Simulation summary

Na2CaCeF8 [I-4m2] by r²SCAN -> ΔHf -3.77 eV/atom
Fe13Si3 [Pm-3m, No. 221] by r²SCAN -> ΔHf -0.15 eV/atom
YNiSn2 [Pnma, No. 62] by r²SCAN -> ΔHf -0.60 eV/atom
LaSbO3 [R3m, No. 160] by r²SCAN -> ΔHf -2.53 eV/atom
Tl4Mg3Cl10 [I4/mmm, No. 139] by r2SCAN+rVV10 -> ΔHf -1.76 eV/atom
BaMg4GeSi2 [P4/mmm, No. 123] by r²SCAN -> ΔHf -0.40 eV/atom
Tl2PuSbSe4 [P2/m] by r2SCAN+rVV10 -> ΔHf -0.89 eV/atom
Na3TaF8 [C2/c, No. 15] by r²SCAN -> ΔHf -3.34 eV/atom
In2SnI8 [C2/m, No. 12] by r2SCAN+rVV10 -> ΔHf -0.56 eV/atom
ZrCoRu2B [P4/mmm, No. 123] by r²SCAN -> ΔHf -0.46 eV/atom
Sc2IrPd3Si4 [P-4m2, No. 115] by r²SCAN -> ΔHf -0.83 eV/atom
InSeBr [C2/m, No. 12] by r2SCAN+rVV10 -> ΔHf -0.80 eV/atom
Mg7Ga2 [P-31m, No. 162] by r²SCAN -> ΔHf -0.02 eV/atom
HgFe2Cl6 [P21/c] by r2SCAN+U+rVV10 -> ΔHf -0.94 eV/atom
La7Pt5In6Ge3 [P-6] by r²SCAN -> ΔHf -1.04 eV/atom
C10H14O2 [Cc, No. 9] by r2SCAN+rVV10 -> ΔHf -0.23 eV/atom
SrY5 [Amm2, No. 38] by r²SCAN -> ΔHf 0.10 eV/atom
Ca2Ni3Ga5 [Ibam, No. 72] by r²SCAN -> ΔHf -0.49 eV/atom
Ca2Ni3PtGe4 [P-4m2, No. 115] by r²SCAN -> ΔHf -0.61 eV/atom
Sr5Ga2As6 [Pbam, No. 55] by r2SCAN+rVV10 -> ΔHf -1.14 eV/atom
Fe3Pd8 [C2/m, No. 12] by r²SCAN -> ΔHf -0.15 eV/atom
BaCa3Pd [Pm-3m, No. 221] by r²SCAN -> ΔHf -0.32 eV/atom
SrPbSn2Cl8 [P-1, No. 2] by r2SCAN+rVV10 -> ΔHf -1.65 eV/atom
Mg3Rh2PdIn3 [P-62m, No. 189] by r²SCAN -> ΔHf -0.46 eV/atom